The Cr interstitial ($\mathrm{Cr_{i}}$) in Al$_{8}$SbAs$_{7}$ (F$\bar{4}$3m) (an ordered alloy) was studied in DD-RSH-CAM (remark: a lower state may be missing; a further charge may be stable; this method missed its lab check), where its lowest stable charge state equals 0.00 e. Within r2SCAN+rVV10 with HSE06 band edges, the Fe interstitial ($\mathrm{Fe_{i}}$) in ZnTe (remark: a lower state may be missing; the guest may have taken a host atom's site) is found to have a lowest stable charge state of -1 e.